Calculated properties

alpha-Ti in P63/mmc; DFT-PBE; average DOS within approximately ±0.2 eV of the Fermi level: 1.044 states/eV per atom; mean Fermi velocity ⟨vF⟩: 2.798 10⁵ m/s
TiCr3Al2C2 in P3m1; AM05; average DOS within approximately ±0.4 eV of the Fermi level: 0.688 states/eV per atom